{"compound": "tin disulfide", "space_group": "Fd-3m, no. 227", "system": "(001) face, 5.3 Å thick", "method": "DFT-PBE", "surface energy [J/m²]": 0.28}
{"compound": "nickel germanide", "system": "(001) film, approximately 9 Å thick, with Si on the outermost Ge sites", "method": "DFT-PBE", "work function Φ [eV]": 4.40}
{"compound": "Sc2YN3", "space_group": "Pmmm, no. 47", "system": "lead substitutional on yttrium, substituted fraction x = 1/4", "method": "SevenNet-0 (machine-learned potential)", "ΔE_sub [eV]": 5.42}
{"compound": "MgZnO2", "space_group": "R-3m", "system": "(10-10) surface, 5.3 Å film", "method": "PBE+D3", "remark": "doubtful: it includes the strain energy of another functional's geometry", "surface energy [J/m²]": 1.99}